DFT results

r2SCAN meta-GGA gives BaCa2P2 (P-3m1) a lattice parameter along the a axis of 4.771 angstrom, a length of lattice vector c of 7.852 angstrom, a theoretical density of 2.997 g/cm^3, a mean nearest-neighbour distance of 2.982 angstrom and a mean interatomic distance between barium and its 6 nearest neighbouring atoms of 3.422 angstrom.
DFT (PBEsol) gives a neutral Ag-site vacancy (V_Ag) in tetragonal AgBaGa6 (#123) (32-atom host supercell, chemical potentials taken from the elemental phases) an E_form of 0.7 eV.
DFT (PBEsol) gives orthorhombic Ag3Co5 (#44) a net magnetization of 1.1 μ_B/atom.
r2SCAN meta-GGA gives VAu3 (Pmmn) a DOS near E_F (about ±0.4 eV) of 0.651 states/eV per atom and a largest local magnetic moment (spin contribution) of 2.366 μ_B.
optB88-vdW gives a Si dopant on an Al site (Si_Al) in rhombohedral Al3NiTa2 (#166) (1/12 substitution) (remark: doubtful: it includes the strain energy of another functional's geometry) an energy of substitution of -0.2 eV.
r2SCAN meta-GGA predicts that a neutral Ta antisite on the vanadium site (Ta_V) in tetragonal Mn3TaV2 (#123) (simulation box of 24 atoms) has a mean outward displacement of first-shell atoms from the defect site of 0.027 angstrom and a maximum host-atom displacement of 0.042 angstrom.
DFT (PBEsol) gives a neutral Ni-on-Co antisite in CoNiW2P4 (P-3m1) (32-atom cell, from the pure elements) an E_form of 0.3 eV.
DFT (PBEsol) gives a (110) slab of monoclinic Ca2Ga6Zn (#12) (d_slab = 10.1 Å) (remark: doubtful: the cells may differ in a second way, such as a distortion that only some of them made, so their differences needn't come from the stated change) a work function Φ of 3.3 eV.
SevenNet-0 (machine-learned potential) predicts that a neutral O-site vacancy (V_O) (site 2 of 2) in monoclinic ZnC4H4O4 (#5) (52-atom host supercell, chemical potentials taken from the elemental phases) has an E_form of 3.9 eV.
BEEF-vdW gives a neutral Ga-site vacancy (V_Ga) in rhombohedral Cu2GaNiSc4 (#166) (simulation box of 32 atoms) a DOS near E_F (about ±0.4 eV) of 0.801 states/eV per atom.
HSE06 hybrid DFT gives a (100) slab of NiSi2Ti (~11 Å thick, indexed on the ordered crystal's axes, outermost Ti replaced by Hf) a DOS near E_F (about ±0.2 eV) of 0.448 states/eV per atom.
r2SCAN meta-GGA predicts that monoclinic CrN4NbTi2 (#10) has a cell volume per atom of 10 Å3/atom.
DFT (PBEsol) predicts that orthorhombic AsCu3Te4 (#31) has a DOS near E_F (about ±0.4 eV) of 0.438 states/eV per atom, a Hill-averaged shear modulus G_H of 19.21 GPa, an aggregate Young's modulus Y (VRH) of 52.10 GPa, a Poisson's ratio ν_H in the Hill approximation of 0.356, a polycrystalline P-wave velocity of 3.706 km s⁻¹ and a transverse wave speed c_T in a polycrystalline solid of 1.754 km s⁻¹.
r2SCAN meta-GGA predicts that triclinic MgPb7Se8 (#2) has a computed widest band gap in the vicinity of the Fermi level of 0.855 eV and a computed energy separation between the highest filled and lowest empty states of 0.855 eV.
DFT (PBEsol) predicts that the (100) surface of BaCaSb (P4/nmm) (4.9 Å film) has a computed bandgap energy of 0.0 eV.
r2SCAN meta-GGA predicts that Sr2Pd4SnSb3 (P-4m2) has a lattice parameter along the a axis of 4.630 angstrom and a length of lattice vector c of 10.87 angstrom.
HSE06 hybrid DFT predicts that YAu4Zn3 (R-3m) has a DOS near E_F (about ±0.4 eV) of 0.322 states/eV per atom.
HISS predicts that a (100) slab of orthorhombic Al2Cu2Zn (#59) (d_slab = 4.1 Å) has a computed bandgap energy of 0.0 eV.
optB88-vdW predicts that hexagonal AgF4K3 (#194) (remark: doubtful: it includes the strain energy of another functional's geometry) has a formation energy per atom of -2.6 eV atom⁻¹.
r²SCAN+SOC predicts that a neutral Nb-site vacancy (V_Nb) in tetragonal Ge2NbTi2 (#127) (40-atom host supercell, chemical potentials taken from the elemental phases) has an E_form of 3.0 eV.
MACE-MPA-0 (machine-learned potential) predicts that tetragonal Ni5Pt3 (#123) has a formation energy per atom of -0.1 eV atom⁻¹.
BEEF-vdW predicts that Mg substituting for Be in Li2BeSiTe4 (I-4) (1 in 4) has an energy of substitution of -1.0 eV.
WC gives the (110) surface of BaHg2 (Imma) (6.5 Å film) a computed bandgap energy of 0.0 eV.
DFT (PBEsol) predicts that orthorhombic CoInNiSb (#51) has a DOS near E_F (about ±0.4 eV) of 0.702 states/eV per atom, a spin polarization around the Fermi energy of -29.67 % and a largest local magnetic moment (spin contribution) of 0.766 μ_B.